With DFT (PBEsol), we obtain for a tantalum dopant on an iridium site in rutile iridium oxide (1/8 substitution) a unit-cell parameter a of 4.535 Å, a unit-cell parameter c of 3.149 Å, an average bond length at the dopant site (6 nearest neighbors) of 1.980 Å and a per-atom volume change ΔV/V_0 of 1.725 %.
Calculations on As substituting for Sn in Ti2Ga2SnGe in P4mm (1 in 4) with DFT (PBEsol) yield a unit-cell parameter a of 4.033 Å, a unit-cell parameter c of 6.415 Å, an average bond length at the dopant site (9 nearest neighbors) of 2.767 Å and a per-atom volume change ΔV/V_0 of -1.431 %.
Calculations on GeSi2C2Sn in No. 156 with r2SCAN meta-GGA yield a unit-cell parameter a of 3.500 Å, a unit-cell parameter c of 8.799 Å, a ρ_calc of 4.830 g cm⁻³, an average nearest-neighbor distance of 2.059 Å and a shortest interatomic distance d_min of 1.870 Å.
Calculations on Ru3IrNi2Al6 in P4mm with DFT (PBEsol) yield a unit-cell parameter a of 4.154 Å and a unit-cell parameter c of 8.899 Å.
Calculations on an antimony dopant on a molybdenum site in WMoN2 in No. 156 (with 25% antimony) with DFT (PBEsol) yield a unit-cell parameter a of 2.935 Å, a unit-cell parameter c of 6.460 Å, an average bond length at the dopant site (4 nearest neighbors) of 2.332 Å and a per-atom volume change ΔV/V_0 of 4.281 %.
Experiment gives WTe2 (orthorhombic, Pmn21) a density of 9.43 g/cm³ (298 K). With rev-vdW-DF2, we obtain for 2H-tungsten ditelluride a unit-cell parameter a of 3.536 Å, a unit-cell parameter c of 14.11 Å, a ρ_calc of 9.542 g cm⁻³, an average nearest-neighbor distance of 2.737 Å and a mean interlayer d-spacing of 7.056 Å.
Calculations on CuAl2S4 in No. 160 with PBE+D3(BJ) yield a unit-cell parameter a of 3.545 Å, a unit-cell parameter c of 35.44 Å, a ρ_calc of 3.175 g cm⁻³, an average nearest-neighbor distance of 2.266 Å and a mean interlayer d-spacing of 11.81 Å.
Calculations on a lithium dopant on a tin site (next to 4 S and 2 Se) in Pb3Sn3S5Se in No. 8 (with 11.1% lithium) with r2SCAN meta-GGA yield a unit-cell parameter a of 13.87 Å, a b-axis length of 4.174 Å, a unit-cell parameter c of 11.92 Å, an average bond length at the dopant site (6 nearest neighbors) of 2.906 Å and a per-atom volume change ΔV/V_0 of -5.245 %.